monoclinic Cr5HgSe8 (space group No. 12)
functional: r2SCAN meta-GGA
nearest neighbours (Cr–Se): 2.46 Å
nearest neighbours (Hg–Se): 3.49 Å

In2Mo15Se19 (space group R-3c)
functional: r2SCAN meta-GGA
nearest neighbours (Mo–Se): 2.54 Å
nearest neighbours (In–Se): 3.24 Å

CaAuIn4 (space group Pmma)
functional: r2SCAN meta-GGA
nearest neighbours (Au–In): 2.82 Å
nearest neighbours (Ca–Au): 2.98 Å
nearest neighbours (In–In): 3.04 Å

monoclinic Fe2NaRb3Cl8 (space group No. 12)
functional: r²SCAN+U+rVV10
nearest neighbours (Fe–Cl): 2.25 Å
nearest neighbours (Na–Cl): 2.67 Å
nearest neighbours (Rb–Cl): 3.12 Å

monoclinic TlLi4SbO6 (space group No. 12)
functional: r2SCAN meta-GGA
nearest neighbours (Sb–O): 1.97 Å
nearest neighbours (Li–O): 2.09 Å
nearest neighbours (Tl–O): 2.23 Å

tetragonal GaNb2Ti (space group No. 123)
functional: r2SCAN meta-GGA
nearest neighbours (Nb–Nb): 2.75 Å
nearest neighbours (Ti–Ga): 2.75 Å

RaLaCrTiO6 (space group F-43m)
functional: r²SCAN+U
nearest neighbours (Ti–O): 1.97 Å
nearest neighbours (Cr–O): 2.00 Å
nearest neighbours (La–O): 2.81 Å
nearest neighbours (Ra–O): 2.81 Å

orthorhombic Au10MgSr (space group No. 47)
functional: r2SCAN meta-GGA
nearest neighbours (Au–Au): 2.72 Å
nearest neighbours (Mg–Au): 2.87 Å
nearest neighbours (Sr–Au): 3.30 Å

La3IrZn (space group Fmmm)
functional: r2SCAN meta-GGA
nearest neighbours (Zn–Zn): 2.45 Å
nearest neighbours (La–Ir): 3.06 Å

rhombohedral Pt3PdBa8 (space group No. 166)
functional: r²SCAN+rVV10
nearest neighbours (Ba–Pt): 3.11 Å
nearest neighbours (Ba–Pd): 3.15 Å

trigonal Zn2Pt2LaBa (space group No. 164)
functional: r2SCAN meta-GGA
nearest neighbours (Pt–Zn): 2.58 Å
nearest neighbours (La–Pt): 3.14 Å
nearest neighbours (Ba–Zn): 3.46 Å

monoclinic AcH(CN2) (space group No. 11)
functional: r2SCAN meta-GGA
nearest neighbours (C–N): 1.23 Å
nearest neighbours (Ac–H): 2.44 Å

tetragonal Sn2Pt9Ge (space group No. 123)
functional: r2SCAN meta-GGA
nearest neighbours (Pt–Ge): 2.77 Å
nearest neighbours (Pt–Pt): 2.77 Å
nearest neighbours (Pt–Sn): 2.83 Å

cubic CuCa2LiH6 (space group No. 225)
functional: r2SCAN meta-GGA
nearest neighbours (Cu–H): 1.77 Å
nearest neighbours (Li–H): 1.84 Å
nearest neighbours (Ca–H): 2.55 Å

monoclinic Sn2Pd8P (space group No. 12)
functional: r2SCAN meta-GGA
nearest neighbours (Pd–P): 2.28 Å
nearest neighbours (Pd–Sn): 2.73 Å

monoclinic Bi2NiSr (space group No. 12)
functional: r²SCAN+rVV10
nearest neighbours (Ni–Bi): 2.59 Å
nearest neighbours (Bi–Bi): 3.23 Å
nearest neighbours (Sr–Ni): 3.23 Å